Compound  Symmetry  Case  Method  Remark  Result
scrutinyite-type tin dioxide  -  ε = -2.25% along [100], all other strain components zero  rigid-ion Morse (force field)  -  strain energy Es 5.647 meV/atom; σ (uniaxial, tension positive) -6.867 GPa
8H-silicon carbide  P63mc, #186  ε = +1.6% along [1-100], all other strain components zero  Tersoff (force field)  -  strain energy Es 4.114 meV/atom; σ (uniaxial, tension positive) 8.098 GPa
fcc Ca  Fm-3m  -3% uniaxial strain along [001]  SevenNet-0 (machine-learned potential)  -  strain energy Es 1.423 meV/atom; σ (uniaxial, tension positive) -0.351 GPa
WTi3O8  Cm  -0.8% biaxial strain in the (001) plane  MACE-MPA-0 (machine-learned potential)  -  strain energy Es 0.971 meV/atom; mean in-plane stress (negative in compression) -1.545 GPa
trigonal WVS2Te2  P3m1, #156  biaxially strained by +1.5% in the (0001) plane  LDA  doubtful: it includes the strain energy of another functional's geometry  strain energy Es 9.908 meV/atom
Pt2GeSi  Pmc21  +0.75% shear strain between [100] and [001]  MACE-MPA-0 (machine-learned potential)  -  strain energy Es 0.130 meV/atom; shearing stress 0.344 GPa
tetragonal Ca4ZnO5  I4/mmm, #139  uniaxial strain ε = -3% along [001]  rigid-ion Morse (force field)  -  strain energy Es 10.79 meV/atom; σ (uniaxial, tension positive) -9.491 GPa
Sr2TiRuO6  I4/m  +1% biaxial strain in the (001) plane, other dimensions held  MACE-MPA-0 (machine-learned potential)  -  strain energy Es 2.630 meV/atom; mean in-plane stress (negative in compression) 3.317 GPa
GeBiInTe4  -  sheet, uniaxially strained by +1.2% along a shortest lattice vector  MS2  -  strain energy Es 0.635 meV/atom; uniaxial stress (tension positive) 0.847 N/m
orthorhombic LiInS2 (lithium thioindate)  Pna21, #33  [100]–[010] shear strain: +0.75%  MACE-MPA-0 (machine-learned potential)  -  strain energy Es 0.079 meV/atom; shearing stress 0.143 GPa
orthorhombic ordered W0.5Mo0.5Se2  Pmmn, #59  uniaxial strain ε = +1% along [010]  GFN1-xTB (tight binding)  -  strain energy Es 0.421 meV/atom; σ (uniaxial, tension positive) 0.690 GPa
HfZrN2Br2  -  sheet, +6% uniaxial strain in its plane, at right angles to a shortest lattice vector  PET-MAD-S 1.6+D3(BJ) (machine-learned potential)  -  strain energy Es 25.31 meV/atom; uniaxial stress (tension positive) 7.062 N/m